[HSE06+D3(BJ)] NbMo3S4Se4 [Cm], free-standing 2D crystal, 1 layer: electron work function = 5.8 eV
[HSE06] (11-20)-oriented CdGeTeO6 surface [P312], 7.6 Å film: specific surface energy = 1.4 J m-2
[r²SCAN] M'-yttrium tantalate, substitutional calcium impurity at the yttrium site, 1 in 4: energy of substitution = 4.5 eV
[GGA-PBEsol] Ni7Al [Fm-3m]: mean density of states in a window of roughly ±0.4 eV centred on E_F = 1.288 states/eV per atom, spin polarization near the Fermi level = -36.66 %, maximum spin magnetic moment on a single atom = 0.455 μB
[HSE06] RhPtCu2 [P4/mmm], substitutional gallium impurity at the platinum site, 1 in 8: mean density of states in a window of roughly ±0.4 eV centred on E_F = 0.784 states/eV per atom
[r²SCAN] Au8Cu [I4/mmm]: mean density of states in a window of roughly ±0.2 eV centred on E_F = 0.256 states/eV per atom
[OFR2] La3IrIn3Sn2 [P-62m]: mean density of states in a window of roughly ±0.4 eV centred on E_F = 0.417 states/eV per atom
[r²SCAN] TaIrCo4 [F-43m], neutral missing tantalum atom, 24-atom cell, from the pure elements: E_f = 3.9 eV
[r2SCAN+D3(BJ)] Hf3Ti2Se8Te2 [Cm]: mean density of states in a window of roughly ±0.4 eV centred on E_F = 0.261 states/eV per atom
[GGA-PBEsol] Ru3Ir2NiAl2 [P4/mmm]: mean density of states in a window of roughly ±0.2 eV centred on E_F = 0.700 states/eV per atom, modulus of rigidity (Hill average) = 154.7 GPa, E_VRH = 388.3 GPa, single-crystal elastic constant C11 = 518.3 GPa, single-crystal elastic constant C12 = 115.1 GPa, single-crystal elastic constant C13 = 200.0 GPa
[AM05] Rb2TiBr4I2 [C2/m], (010) surface, 7.5 Å film (remark: doubtful: it includes the strain energy of another functional's geometry): specific surface energy = 0.1 J m-2
[MACE-MPA-0+D3(BJ) (machine-learned potential)] Y2LuScO6 [P-6m2], neutral missing yttrium atom, 30-atom cell, from the pure elements: E_f = 11.7 eV
[GGA-PBEsol] (100)-oriented TiCuGeSi surface [P4/nmm], 3.6 Å film: theoretical energy gap = 0.0 eV
[PET-OMat-S (machine-learned potential)] (001)-oriented CrIr2 surface [Cmcm], 4.2 Å film: specific surface energy = 2.5 J m-2
[PET-OMat-S (machine-learned potential)] PtNi3Cu2Al4 [P3m1]: compression modulus = 138 GPa
[r²SCAN] (100)-oriented HfNbAu surface [P4/nmm], 5.1 Å film: specific surface energy = 2.2 J m-2